Calculated properties

## Sc2MgGeO5 in P3m1
r²SCAN+rVV10 results
threshold energy for strong absorption (10 per micrometer): 2.942 eV
reflectance R at λ = 589 nm: 17.18 %
index of refraction at 589 nm: 2.416
optical constant k at λ = 589 nm: 0.000
index of refraction at 193 nm: 2.410
optical constant k at λ = 193 nm: 1.592

## CaHfPb2O6 in F-43m
DFT-PBEsol results
threshold energy for strong absorption (10 per micrometer): 3.536 eV
reflectance R at λ = 589 nm: 19.85 %
index of refraction at 589 nm: 2.607
optical constant k at λ = 589 nm: 0.000
index of refraction at 193 nm: 2.016
optical constant k at λ = 193 nm: 1.441

## LiNCO in Pm
GW (G₀W₀@HSE06) results
threshold energy for strong absorption (10 per micrometer): 8.276 eV
reflectance R at λ = 589 nm: 6.570 %
index of refraction at 589 nm: 1.689
optical constant k at λ = 589 nm: 0.000
index of refraction at 193 nm: 1.929
optical constant k at λ = 193 nm: 0.000

## Ba2TiGeO6 in P4/mmm
DFT-HSE06 results
threshold energy for strong absorption (10 per micrometer): 4.521 eV
reflectance R at λ = 589 nm: 13.81 %
index of refraction at 589 nm: 2.183
optical constant k at λ = 589 nm: 0.000
index of refraction at 193 nm: 1.926
optical constant k at λ = 193 nm: 0.592